Computed values

r2SCAN meta-GGA run on NiSrH3 (No. 194), (10-12) surface, spin polarisation off finished: E_vac − EF = 2.29 eV
a photodiode's simulation (drift-diffusion, with HSE06's gap and carriers and r2SCAN+rVV10's spectrum) run on BiTlS2 (No. 166), wavelength: 850, thickness: 1500, diameter: 20, bias: 2, gap: HSE06, bands: hse06 finished: PD bandwidth = 8.66 GHz, quantum efficiency under 850 nm illumination = 100 %, η × f_3dB = 8.66 GHz, photocurrent density at saturation = 2061.8 A/cm²